Formula  Functional  Remark  Result  observed
PbSe(111) [Fm-3m]/Ag3AsS4(010) [Pmn21] stack  r2SCAN+rVV10 with HSE06 band edges  this method missed its lab check  conduction-band offset (PbSe minus Ag3AsS4) 0.12 eV  -
PbTiO3(210) [P4mm]/PtAs2(100) [Pa-3] stack  r2SCAN+rVV10 with HSE06 band edges  this method missed its lab check  conduction-band offset (PbTiO3 minus PtAs2) 0.66 eV  -
MoS2(0001) [R3m]/TlBr(110) [Pm-3m] stack  r2SCAN+rVV10 with HSE06 band edges  this method missed its lab check  conduction-band offset (MoS2 minus TlBr) -0.39 eV  -
Lu2O3(110) [Ia-3]/Bi4Si3O12(110) [I-43d] stack  r2SCAN+rVV10 with HSE06 band edges  this method missed its lab check  conduction-band offset (Lu2O3 minus Bi4Si3O12) 1.25 eV  -
GeSb2Te4(0001) [R-3m]/InF3(01-12) [R-3c] stack  r2SCAN+rVV10 with HSE06 band edges  this method missed its lab check  conduction-band offset (GeSb2Te4 minus InF3) -0.50 eV  -
Ge(110) [Fd-3m]/Si(110) [Fd-3m] stack, coincidence cell 3  r2SCAN+rVV10 with HSE06 band edges  this method missed its lab check  conduction-band offset (Ge minus Si) 0.42 eV  the interface of Si with Ge: conduction band offset 0.05 eV (in size, (001) face, Ge deposited by CVD on (001) Si, probably not pseudomorphic, reverse-bias capacitance)
Cu2CdSnTe4(101) [I-42m]/CsPbBr3(010) [Pnma] stack  r2SCAN+rVV10 with HSE06 band edges  this method missed its lab check  conduction-band offset (Cu2CdSnTe4 minus CsPbBr3) -0.04 eV  -
InAs(110) [F-43m]/CsPbCl3(100) [Pm-3m] stack  r2SCAN+rVV10 with HSE06 band edges  this method missed its lab check  conduction-band offset (InAs minus CsPbCl3) -0.52 eV  -